Task: estimate the harmonic transition-state theory on r2SCAN+rVV10//rev-vdW-DF2 result for the cleavage of CH₃CH₂I* into CH₂CH₂I* and H* on the (111) face of iridium predosed with 2.5 Me-amd per square nanometre (1.61 nm² cell, Me-amd: N,N'-dimethylacetamidinate) (remark: the same calculation in rev-vdW-DF2 missed its lab check on clean surfaces' barriers).
Answer: decadic logarithm of the forward rate coefficient in s⁻¹ at 200 °C 5.2, decadic logarithm of the forward rate coefficient in s⁻¹ at 300 °C 6.5, decadic logarithm of the forward rate coefficient in s⁻¹ at 400 °C 7.4, log10(k_rev/s⁻¹) at 300 °C, per site at unit coverages 4.5 and log10(reaction probability per collision from the gas) at 300 °C, site blocking by the layer ignored -2.2

Q: What does r2SCAN+rVV10 give for polar o-HfO₂ with 6.25% of the cations replaced by Y and 1.56% of the O sites left vacant as compensation ((001) film with ε_xx = ε_yy = 0% in the film plane, one Hf₃₀Y₂O₆₃ SQS supercell, all polar units switched together via the tetragonal phase) (remark: this method missed its lab check; the tetragonal structure is no minimum here, so the path may pass by others; real films switch at far lower fields)?
A: The intrinsic E_c from the steepest slope of the path (forward) is 14.7 MV/cm and the intrinsic E_c from the steepest slope of the path (backward) is 13.0 MV/cm.

Q: What does LAK on r2SCAN geometries give for an O atom (bonded to 3 Ga at 1.82 to 1.97 Å) in amorphous indium gallium zinc oxide with an atomic ratio of In:Ga:Zn = 1:4:1 (quenched structure 8, no defects) (remark: such values missed their lab check; a learned potential made the glass)?
A: The C_Q(¹⁷O) is 3.80 MHz.

Task: estimate the HSE06 result for C on N's site next to Ge on Al's site in wurtzite AlN (P63mc) (charge -1, spin 1/2, about Cs symmetry, nucleus: Al with 4 N at 1.86 to 1.92 Å, 3.15 Å from the atom with the most spin) (remark: this charge is never the stable one; the isotropic part lacks core polarization).
Answer: ²⁷Al isotropic hyperfine coupling constant 14.7 MHz and axial part b of the aluminum-27 hyperfine interaction (A∥ = A_iso + 2b) 1.71 MHz

Q: What does LAK on r2SCAN geometries give for an O atom (bonded to 3 In and 1 Ga; 3.28 Å from the defect) at interstitial H (charge +1; as a hydroxyl; nearest metals Ga at 2.3 Å, In at 2.6 Å, In at 2.6 Å, Ga at 2.7 Å and Ga at 2.7 Å) in amorphous In-Ga oxide (In:Ga = 1:2) (remark: such values missed their lab check; a learned potential made the glass)?
A: The C_Q(¹⁷O) is -2.32 MHz.

Task: estimate the r²SCAN result for an O atom (neighbours Ga at 1.80 Å (which has 4 O), In at 2.18 Å (6 O), In at 2.19 Å (6 O)) in amorphous indium gallium zinc oxide with an atomic ratio of In:Ga:Zn = 5:1:3 (quenched structure 6, no defects) (remark: not checked against measurements; a learned potential made the glass).
Answer: initial-state O 1s binding energy relative to the average for oxygen in the defect-free film 0.12 eV

Q: What does PW6B95-D3(BJ)//ωB97X-D3(BJ) give for the gas-phase ligand exchange TaCp(CO)4 + AlH3 → TaH(CO)4 + AlH2Cp (remark: not checked against measurements)?
A: The enthalpy change of the reaction at 298 K is 227.5 kJ mol⁻¹.

Q: What does r2SCAN with a full core hole give for an O atom (neighbours Ga at 1.84 Å (which has 4 O), Zn at 2.01 Å (4 O), In at 2.05 Å (5 O)) in amorphous In-Ga-Zn oxide (In:Ga:Zn = 1:3:2) (defect-free, quenched sample 5, 1 eV broadening, energy scale calibrated to ZnO's measured peak) (remark: such values missed their lab check; a learned potential made the glass)?
A: The O K-edge onset energy (σ = 0.25 Mb) is 531.96 eV, the normalized first moment of the O K-edge XAS spectrum over 528–548 eV is 538.53 eV, the X-ray absorption peak energy E_p (O K edge, 1st of 2 peaks) is 537.8 eV and the energy position of oxygen K-edge XANES peak 2 of 2 is 544.6 eV.

Q: What does HSE06 give for Bi on Si's site next to a vacancy of Si in diamond cubic Si (Fd-3m) (charge 0, spin 1/2, about Cs symmetry, nucleus: Si with 3 Si at 2.34 to 2.35 Å and 1 Bi at 2.71 Å, 4.52 Å from the atom with the most spin, mean of 2 alike) (remark: the ground state is unsure; may be spin-contaminated)?
A: The Voronoi atomic spin population ρ is 0.089 electrons, the N_s↑ − N_s↓ in the atom's PAW sphere is 0.006 electrons and the p-projected spin magnetization within the atom's PAW sphere is 0.034 electrons.

Task: estimate the r2SCAN+rVV10 result for the reaction Ga(CH3)3(g) → Ga(CH3)2* + CH3* (dissociative adsorption; Ga(CH3)2 goes to the N atom and CH3 to the Ga atom) at two bonded surface atoms (bare Ga and bare N) on clean Al0.5Ga0.5N(10-10) (1.27 nm² cell) (remark: this method missed its lab check on barriers; no saddle was found; one random arrangement of the alloy; the barrier from the intact adsorbed state is unknown).
Answer: energy barrier measured from the start of the path 0.00 eV

Task: estimate the r²SCAN result for Y at the Σ17 (530)[001] symmetric tilt grain boundary in bcc Mo (one solute atom per 0.87 nm²) (remark: only its sign was checked against measurements).
Answer: effect of solute on work of separation, per solute atom, Rice-Wang (positive = cohesion-enhancing, negative = embrittling), ground-state solute site on either fracture surface -2.14 eV and Δ(2γ_int), solute at its most stable site on either fracture surface -0.39 J m-2

Task: estimate the HISS result for near-interfacial O_i defect in an a-HfO₂/a-In₂O₃ stack (depth 2.4 Å in a-HfO₂ from interface 1, q = +2: 1 Hf and 2 O neighbours, q = -2: 2 Hf and 2 In neighbours) (remark: one site in one model; a metastable level in HSE06; the defect moves or rebonds away from this site; the same calculation in HSE06 missed its lab check).
Answer: (0/-1) charge transition level above the VBM of amorphous In₂O₃ 2.64 eV and (-1/-2) charge transition level above the VBM of amorphous In₂O₃ 1.34 eV

Q: What does transition-state theory on rev-vdW-DF2//r2SCAN+rVV10 give for the ligand transfer F* + B(CH3)3 → CH3* + BF(CH3)2, which hands CH3 to the added Al atom (originally bonded to 5 F) on α-AlF₃ (011̄2) surface with one additional AlF₃ unit on it (1.92 nm^2 surface supercell) (remark: r2SCAN+rVV10 missed its lab check on barriers; a higher saddle may lie on the way; the saddle covers only a later part of the step)?
A: The log10(rate/s⁻¹) per free site, from the gas at 1 Torr and 150 °C is -7.1, the log10(rate/s⁻¹) per free site, from the gas at 1 Torr and 250 °C is -5.6, the log10(rate/s⁻¹) per free site, from the gas at 1 Torr and 350 °C is -4.5, the log10(k/s⁻¹) from the adsorbed state at 150 °C is -0.3, the log10(k/s⁻¹) from the adsorbed state at 250 °C is 2.3 and the log10(k/s⁻¹) from the adsorbed state at 350 °C is 4.0.

Q: What does binary-encounter-Bethe (BEB) theory on G0W0 levels//ωB97X-D3(BJ) give for gaseous Ti(NH2)2 (name: diamidotitanium) (remark: not checked against measurements)?
A: The total electron impact ionisation cross-section at 50 eV is 10.5 Å², the total electron impact ionisation cross-section at 70 eV is 10.9 Å², the total electron impact ionisation cross-section at 100 eV is 10.6 Å², the total electron impact ionisation cross-section at 200 eV is 8.51 Å², the total electron impact ionisation cross-section at 500 eV is 5.06 Å² and the total electron impact ionisation cross-section at 1000 eV is 3.09 Å².

Q: What does r2SCAN+rVV10 give for a single tungsten adatom on Al(111) whose surface layer is a quarter In (remark: functionals disagree on its spin; the added element's arrangement is assumed)?
A: The distance to the closest Al atom at the transition state for the easiest surface hop is 2.38 Å, the adatom z coordinate at the saddle point of the easiest hop, with the clean surface's topmost atom at z = 0 is 0.48 Å and the abs(m_s) of the adatom from Hirshfeld partitioning, saddle point of the lowest-barrier hop is 1.48 μ_B.

Task: estimate the RPBE//r2SCAN+rVV10 result for the reaction O-H* + AlMeCl2 → O-AlCl2* + CH4 (first ligand exchange) on hydroxylated HfO₂(1̄11) of the monoclinic phase, with 2.3 terminal and 2.3 bridging OH groups per nm² (slab area 1.31 nm² per cell) (remark: not checked against measurements).
Answer: adsorption energy prior to reaction (negative values indicate binding) -1.31 eV, energy of the separated products relative to the separated reactants -2.28 eV, ΔE_rxn (separated reactants → separated products, best site found) -2.75 eV, reaction energy ΔE from non-interacting reactants to adsorbed products, desorption not included -2.19 eV and desorption energy E_des of the gaseous product -0.09 eV

Q: What does HSE06-D3(BJ)//r2SCAN+rVV10 give for the reaction N-H* + AlMe2Cl → N-AlMe2* + HCl (first ligand exchange) on NH₂/NH-terminated β-Si₃N₄(0001) (6.0 and 6.0 nm⁻², respectively) (slab area 1.50 nm² per cell) (remark: r2SCAN+rVV10 missed its lab check on barriers; the saddle may be that of another motion)?
A: The energy barrier relative to the adsorbed reactants is 1.83 eV, the saddle-point energy relative to the reactant asymptote is -0.07 eV, the barrier for the reverse step from an intermediate is 0.31 eV and the overall barrier height including desorption, max(E_j − E_i) over all states i and later states j is 2.08 eV.

Q: What does LAK on r2SCAN geometries give for an In atom (neighbours O at 2.14, 2.15, 2.25 and 2.43 Å; nearest metal Zn at 2.86 Å; 3.22 Å from the defect) with the most spin in its sphere at an O vacancy holding one H (charge 0; as H on metal; the missing O was bonded to 2 In and 2 Zn; nearest metals Zn at 1.7 Å, Zn at 1.8 Å, Ga at 2.7 Å, In at 2.7 Å and Ga at 3.3 Å) in a-InGaZnO₄ (cooling rate 270 K/ps) (remark: a learned potential made the glass; it may ionize in a larger cell; this form is never the stable one in HSE06)?
A: The N_s↑ − N_s↓ in the atom's PAW sphere is 0.220 electrons, the p-projected spin density integrated over the atomic PAW sphere is 0.056 electrons and the on-site d spin population (PAW sphere) is -0.002 electrons.

Task: estimate the r2SCAN+rVV10 result for a 3-atom Re cluster on bare θ-TaN(0001), ending in Ta (lowest form found, unreacted with the surface) (remark: this method missed its lab check; the program warned about an electronic state; the slab's magnetism may be an artefact).
Answer: cluster binding energy per atom vs. separated adatoms on the surface (positive = bound) 0.06 eV, energy to remove one atom from the cluster as an isolated adatom 0.26 eV, formation energy per atom with respect to bulk metal 0.96 eV and per-atom atomization energy of the supported cluster, to free atoms and the bare surface 7.00 eV

Q: What does HSE06 ΔSCF on r2SCAN geometries give for an oxygen substitutional on carbon paired with a scandium substitutional on silicon in 4H-SiC (4H polytype, charge +1, on the C site with 4 Si at 1.88 to 1.90 Å and the Si site with 4 C at 1.88 to 1.89 Å, atom: C with 3 Si at 1.83 Å and 1 Sc at 2.09 Å, 2.1 Å from the defect) (remark: such values missed their lab check)?
A: The carbon 1s core-electron binding energy minus its value at the same site in the defect-free lattice is -0.62 eV and the C 1s core-level binding energy shift relative to the average over C sites in the perfect crystal is -0.65 eV.

Task: estimate the r²SCAN result for Ni3Sn4 (C2/m) (Ni3Sn4-type structure, axes b < c < a, β = 105°, in shear on (001) along [010], other stresses relaxed).
Answer: shear modulus G at small strain 67 GPa

Q: What does HSE06-D3(BJ) on r2SCAN+rVV10 geometries give for a bilayer of GaSe-type GaInTe2 (Te-Ga-In-Te from the bottom) midway between AbbA BccB and AbbA CaaC stacking (sites lettered from the bottom, anions in capitals) (remark: not checked against measurements; sensitive to the layer spacing, which this method didn't relax)?
A: The ΔE_stack w.r.t. AbbA BccB is 39.74 meV per unit cell.

Task: estimate the PBEsol on r2SCAN geometries result for a rhodium substitutional on nickel in Ni₃Si (Pm3̄m) (rich limits from the elemental reference phases or the onset of spontaneous vacancy formation, neglecting secondary compound phases) (remark: not checked against measurements).
Answer: Rh impurity formation energy in the Ni-rich limit, referenced to bulk Rh 0.29 eV and Rh impurity formation energy in the Si-rich limit, referenced to bulk Rh -0.42 eV

Task: estimate the harmonic transition-state theory on RPBE//rev-vdW-DF2 result for the elementary step CH₂CC* → CHCC* + H* at the Al/Ru-terminated (110) surface of RuAl.
Answer: decadic logarithm of the forward rate coefficient in s⁻¹ at 200 °C 8.0, decadic logarithm of the forward rate coefficient in s⁻¹ at 300 °C 8.9, decadic logarithm of the forward rate coefficient in s⁻¹ at 400 °C 9.4 and log10(k_rev/s⁻¹) at 300 °C, per site at unit coverages 7.4